rev-vdW-DF2//r²SCAN+rVV10 run on α-cristobalite SiO2(101) with 4.9 single silanols per nm², reaction O-H* + [Cu(iPr-amd)]2 → O-Cu2(iPr-amd)* + HiPr-amd (first ligand exchange; iPr-amd = N,N'-diisopropylacetamidinato), 1.63 nm² cell (remark: not checked against measurements) finished: reactant adsorption energy (negative if bound) = -1.54 eV, E(separated products) − E(separated reactants) = 0.14 eV, overall reaction energy at the most favourable site found (isolated reactants → isolated products) = 0.07 eV, ΔE (separated reactants → adsorbed products, before desorption) = -1.14 eV, desorption energy of the gaseous byproduct = 1.28 eV
RPBE run on Al/V(110) (single adatom) (remark: the same calculation in r2SCAN+rVV10 missed its lab check on barriers; the slab's magnetism may be an artefact) finished: hopping diffusion barrier E_hop along the lowest-barrier direction = 0.088 eV
r²SCAN+rVV10 run on Ag-substituted m-phase HfO2 (P21/c) with an Ag cation fraction of 6.25% and a compensating O-vacancy fraction of 4.69%, fully relaxed Hf30Ag2O61 supercell, one special quasi-random structure finished: mean strain-clamped static permittivity, electronic plus ionic = 16.7, minimum principal value of the static relative permittivity tensor at fixed strain = 14.3, intermediate principal clamped static permittivity ε^S = 17.5, largest principal static εr at constant strain = 18.2
ωB97M-V with measured sublimation enthalpies and rev-vdW-DF2's formation energy of the solid run on reaction TiCpCl3(g) + 7 SiH2I2(g) → TiSi2(s) + CpH(g) + 7/2 SiI4(g) + 3/2 SiCl2(g) + 13/2 H2(g) (remark: this method missed its lab check) finished: ΔH_298K for the reaction = 1.94 eV
HISS run on interstitial Ga near the interface of amorphous Al2O3 on amorphous InGa3Zn2O8, 1.8 Å into the amorphous InGa3Zn2O8 from interface 1, bonded to 4 O at charge +3, bonded to 3 O + 1 Zn at charge +1 (remark: one site in one model; includes a wider rearrangement of the stack; not converged with the cell's size; an unsure charge correction; its depth differs with its charge; the same calculation in HSE06 missed its lab check) finished: effective Hubbard correlation energy U of the defect at charge +2 = -1.43 eV
r²SCAN run on Zn2SnO4 (P4122), with 25% of Sn replaced by Hf (3.1 × 10^21 cm^-3), periodic neutral impurities, r2SCAN lattice of the undoped host, spin-orbit coupling neglected (remark: not checked against measurements) finished: conduction band velocity normalized to the undoped band's at the level one electron per dopant would reach (corrected for the dopant array's band folding) = 1.02, spectral weight of the unfolded conduction band at the hypothetical EF for n = N_dopant = 90 %, relative Hf weight in conduction-band states at the one-electron-per-dopant filling level = 1.7 %, projected weight of the undoped conduction band on the atom to be replaced, at the level one electron per dopant would reach = 5.5 %
rev-vdW-DF2 run on AlCl2 adsorbed on Al/Cu-terminated η2-CuAl(001) (axes b < c < a) finished: net Bader charge of the adsorbate = -0.77 e, adsorbate-induced work function change, one adsorbate per 1.23 nm² = 0.21 eV, largest harmonic frequency of the adsorbed species = 408 1/cm
RPBE on rescaled r²SCAN geometries run on VSi2 (P6222), freestanding 0.21-nm-thick (0001)-oriented thin film, 1 monolayer, 300 K, transport along [11-20] (remark: not checked against measurements) finished: conductivity relative to bulk at the same constant relaxation time = 11.2
r²SCAN ΔSCF run on metal-insulator-metal stack (amorphous HfO2, TaN(001) electrodes, O excess of 4.8 atoms/nm²), N atom (bonded to 5 Ta at 2.08 to 2.22 Å; 2.1 Å from the defect's centre; 1.5 Å into the electrode from the electrode's outer plane) at interstitial H (3.2 Å into the electrode from the electrode's outer plane) in a stack (remark: atoms' shifts narrowly missed their lab check; one small model of the interface; the stack has a lower, rebuilt form) finished: EB(N 1s, with defect) − EB(N 1s, same atom without defect) = -0.86 eV
rev-vdW-DF2 run on C6H8 (1,3-cyclohexadiene) adlayer on Ir(100), 1.19 nm² cell, chd: 1,3-cyclohexadiene (remark: not checked against measurements) finished: mean energy of adsorption per adsorbed species at 0.8 nm⁻² (more negative = stronger binding, zero = unbound) = -2.98 eV, mean energy of adsorption per adsorbed species at 1.7 nm⁻² (more negative = stronger binding, zero = unbound) = -2.96 eV, mean energy of adsorption per adsorbed species at 2.5 nm⁻² (more negative = stronger binding, zero = unbound) = -2.50 eV, mean energy of adsorption per adsorbed species at 3.4 nm⁻² (more negative = stronger binding, zero = unbound) = -2.29 eV
r²SCAN run on layered hexagonal (held flat) AlN with Mg on 16.7% of the cation sites and Ti on 16.7% of the cation sites, clamped to the wurtzite phase's (0001) plane at +1% biaxial strain, one quasi-random Al32Mg8Ti8N48 cell (remark: not checked against measurements) finished: energy above the wurtzite film = 194.8 meV per formula unit
r²SCAN ΔSCF run on low-density a-InGaZnO4 model with ρ = 5.24 g·cm⁻³, O atom (of a hydroxyl; neighbours Ga at 1.94 Å (which has 5 O), In at 2.31 Å (6 O); H at 0.968 Å; 0.97 Å from the defect) at interstitial H (charge +1; as a hydroxyl; nearest metals Ga at 2.4 Å, Ga at 2.6 Å, In at 2.8 Å, In at 3.1 Å and Zn at 3.3 Å) (remark: a learned potential made the glass; includes a lasting rearrangement of the glass; without the cell's charged background, about 0.2 eV higher per unit of positive charge) finished: O 1s core-level shift (CLS) from the mean O binding energy in the pristine film = 1.36 eV